PBE gives a (001) film of BaSi (about 10 Å thick, with La for the outermost Ba) (remark: doubtful) a density of states within about 0.2 eV of the Fermi energy of 0.279 states/eV per atom.